| Crystal | Space group | Case | Functional | E_strained − E_unstrained [meV per atom] | avg. in-plane stress (+ = tension) [GPa] |
|---|---|---|---|---|---|
| monoclinic Sn₄Ge₄SeSTe₆ | #6 | +1% (001) biaxial strain | PET-OMAD-S (machine-learned potential) | 0.951 | 0.545 |
| triclinic Ba₄SnGe₃O₁₂ | #1 | -2% (001) biaxial strain | PET-OMAD-S (machine-learned potential) | 4.652 | -2.182 |